First-principles data

- Hf3Mn3Ru4Ir2 [P4/mmm]: DFT (PBEsol) lowest ω_opt(Γ) (< 0 if imaginary) 89.64 cm^-1
- GaAlAs2 [P-4m2, no. 115], +5.4% shear deformation between [100] and [001]: r2SCAN meta-GGA lowest ω_opt(Γ) (< 0 if imaginary) 75.37 cm^-1, average ε∞ 9.780, directionally averaged long-wavelength refractive index 3.127
- willemite-type Zn2GeO4, uniaxially strained by -2% along [0001]: PET-OMAD-S+D3(BJ) (machine-learned potential) lowest ω_opt(Γ) (< 0 if imaginary) 56.22 cm^-1
- VMnFeIn [F-43m, no. 216]: MACE-MPA-0 (machine-learned potential) lowest ω_opt(Γ) (< 0 if imaginary) 168.1 cm^-1
- PdPtAu7 [P-31m, no. 162]: PET-OMat-S (machine-learned potential) lowest ω_opt(Γ) (< 0 if imaginary) 22.49 cm^-1
- Y3Sc3C2 [C2/m], C2/m order with 61% unlike pairs: SevenNet-l3i5 (machine-learned potential) lowest ω_opt(Γ) (< 0 if imaginary) 70.29 cm^-1
- Cu6GaSb [Pmm2, no. 25]: PET-OMat-S (machine-learned potential) lowest ω_opt(Γ) (< 0 if imaginary) 65.12 cm^-1
- Pd8Ag [I4/mmm, no. 139]: DFT (PBEsol) lowest ω_opt(Γ) (< 0 if imaginary) 121.5 cm^-1
- Co4Pd5 [I4/mmm, no. 139]: SevenNet-0 (machine-learned potential) lowest ω_opt(Γ) (< 0 if imaginary) 33.86 cm^-1
- Au2Cu3NiBi2 [Amm2, no. 38]: MACE-MPA-0 (machine-learned potential) lowest ω_opt(Γ) (< 0 if imaginary) 22.35 cm^-1
- Ni2AgCuIn2 [P-6m2, no. 187]: DFT (PBEsol) lowest ω_opt(Γ) (< 0 if imaginary) -61.60 cm^-1
- Hf2Br5Cl [Amm2]: rVV10 lowest ω_opt(Γ) (< 0 if imaginary) 53.13 cm^-1
- Sn6Ge5Pb [P3m1]: PET-MAD-S 1.6 (machine-learned potential) lowest ω_opt(Γ) (< 0 if imaginary) 19.81 cm^-1
- Sr6ZnGa [Cmmm]: SevenNet-l3i5 (machine-learned potential) lowest ω_opt(Γ) (< 0 if imaginary) 37.07 cm^-1
- In3HfRh8 [P3m1, no. 156]: DFT (PBEsol) lowest ω_opt(Γ) (< 0 if imaginary) -91.88 cm^-1
- ZrTiV3Fe [R3m, no. 160]: PET-OMat-S (machine-learned potential) lowest ω_opt(Γ) (< 0 if imaginary) 129.7 cm^-1